Formula & Space group & Method & Result \\
\hline
Bi3Pd & Im-3 & r2SCAN+rVV10 & unscreened plasma energy of free electrons 3.61 eV; lowest plasmon 13.06 eV; plasmonic quality −ε1/ε2 at 633 nm 0.45; sunlight absorbed by an opaque piece 35 %; daylight through a 10 nm film 23 %; mean interband ε2 from 800 to 2500 nm 52 \\
InRh3Hf2 & P4/mmm & DFT (r2SCAN) & unscreened plasma energy of free electrons 4.64 eV; least unscreened plasma energy over polarisations 1.94 eV; lowest plasmon 12.48 eV; sunlight absorbed by an opaque piece 48 %; daylight through a 10 nm film 33 %; width of hyperbolic range 0.10 eV \\
WMo5 & Cmmm & DFT (r2SCAN) & unscreened plasma energy of free electrons 7.82 eV; least unscreened plasma energy over polarisations 7.64 eV; lowest plasmon 11.08 eV; sunlight absorbed by an opaque piece 34 %; daylight through a 10 nm film 14 %; width of hyperbolic range 0.00 eV \\
Ni5GeTe2 & I4/mmm & r2SCAN+rVV10 & unscreened plasma energy of free electrons 3.21 eV; least unscreened plasma energy over polarisations 1.02 eV; lowest plasmon 18.20 eV; plasmonic quality −ε1/ε2 at 633 nm 0.40; sunlight absorbed by an opaque piece 41 %; daylight through a 10 nm film 27 % \\
La2AgAu2 & P4/mbm & DFT (r2SCAN) & unscreened plasma energy of free electrons 3.91 eV; least unscreened plasma energy over polarisations 3.69 eV; lowest plasmon 11.19 eV; plasmonic quality −ε1/ε2 at 633 nm 0.71; sunlight absorbed by an opaque piece 38 %; daylight through a 10 nm film 45 % \\
OsErB4 & Pbam & DFT (r2SCAN) & unscreened plasma energy of free electrons 3.00 eV; least unscreened plasma energy over polarisations 2.70 eV; lowest plasmon 21.94 eV; sunlight absorbed by an opaque piece 55 %; daylight through a 10 nm film 34 %; width of hyperbolic range 0.00 eV \\
CsAlSi & P4/nmm & r2SCAN+rVV10 & unscreened plasma energy of free electrons 2.13 eV; least unscreened plasma energy over polarisations 0.36 eV; lowest plasmon 0.63 eV; width of clear window above plasmon 0.00 eV; sunlight absorbed by an opaque piece 63 %; daylight through a 10 nm film 38 % \\
FeTi6S2 & P-62m & DFT (r2SCAN) & unscreened plasma energy of free electrons 3.01 eV; least unscreened plasma energy over polarisations 2.04 eV; lowest plasmon 11.48 eV; plasmonic quality −ε1/ε2 at 633 nm 0.05; sunlight absorbed by an opaque piece 41 %; daylight through a 10 nm film 20 % \\
Cu2Pd5Y3 & P4/mbm & DFT (r2SCAN) & unscreened plasma energy of free electrons 3.48 eV; least unscreened plasma energy over polarisations 2.78 eV; lowest plasmon 9.68 eV; plasmonic quality −ε1/ε2 at 633 nm 0.37; sunlight absorbed by an opaque piece 39 %; daylight through a 10 nm film 31 % \\
ScCo3Si2 & P6/mmm & DFT (r2SCAN) & unscreened plasma energy of free electrons 4.25 eV; least unscreened plasma energy over polarisations 2.55 eV; lowest plasmon 20.29 eV; plasmonic quality −ε1/ε2 at 633 nm 0.18; sunlight absorbed by an opaque piece 42 %; daylight through a 10 nm film 33 % \\
Ti4ZnN2S & P-6m2 & DFT (r2SCAN) & unscreened plasma energy of free electrons 2.84 eV; least unscreened plasma energy over polarisations 2.32 eV; lowest plasmon 16.37 eV; plasmonic quality −ε1/ε2 at 633 nm 0.01; sunlight absorbed by an opaque piece 42 %; daylight through a 10 nm film 24 % \\
Sr2Rh3Sb2 & C2/m & DFT (r2SCAN) & unscreened plasma energy of free electrons 3.05 eV; least unscreened plasma energy over polarisations 1.11 eV; lowest plasmon 13.34 eV; sunlight absorbed by an opaque piece 49 %; daylight through a 10 nm film 33 %; width of hyperbolic range 0.53 eV \\
AlPdNiLa & P63mc & DFT (r2SCAN) & unscreened plasma energy of free electrons 4.64 eV; least unscreened plasma energy over polarisations 3.72 eV; lowest plasmon 12.47 eV; sunlight absorbed by an opaque piece 40 %; daylight through a 10 nm film 28 %; width of hyperbolic range 0.00 eV \\
C14 Zn2Ti & - & DFT (r2SCAN) & unscreened plasma energy of free electrons 3.56 eV; least unscreened plasma energy over polarisations 3.33 eV; lowest plasmon 14.53 eV; plasmonic quality −ε1/ε2 at 633 nm 0.18; sunlight absorbed by an opaque piece 42 %; daylight through a 10 nm film 26 % \\
In3ZnPt2Ca2 & Cm & DFT (r2SCAN) & unscreened plasma energy of free electrons 4.68 eV; least unscreened plasma energy over polarisations 3.60 eV; lowest plasmon 11.96 eV; plasmonic quality −ε1/ε2 at 633 nm 0.33; sunlight absorbed by an opaque piece 40 %; daylight through a 10 nm film 32 % \\
AlZnNb & Amm2 & DFT (r2SCAN) & unscreened plasma energy of free electrons 2.64 eV; least unscreened plasma energy over polarisations 2.31 eV; lowest plasmon 17.29 eV; sunlight absorbed by an opaque piece 44 %; daylight through a 10 nm film 19 %; width of hyperbolic range 0.00 eV \\